DFT results

We ran SG4 on LaP5 (P21/m, #11) (remark: doubtful: this method may have relaxed the cell to another structure than the given one) and found that its calculated energy of the lowest unoccupied state relative to the highest occupied state is 0.000 eV. We ran rVV10 on zinc incorporated on the indium sublattice (ZnIn) in InGaSeTe (P63mc, #186) (1 of 8 replaced) (remark: doubtful: the moment doesn't fit the electron count, so bands are partly filled on this k-mesh) and found that its calculated energy of the lowest unoccupied state relative to the highest occupied state is 0.000 eV. When aluminum incorporated on the mercury sublattice (AlHg) in CuHgF5 (C2/m, #12) (1 of 4 replaced) is calculated with SCAN0, the calculated energy of the lowest unoccupied state relative to the highest occupied state is 2.898 eV, the net spin magnetisation per cell is 1 μB and the highest spin magnetic moment among all atomic sites is 1.331 μB. When a neutral P vacancy in NaInP (C2/m) (36-atom cell) is calculated with DFT-PBEsol, the calculated energy of the lowest unoccupied state relative to the highest occupied state is 0.000 eV.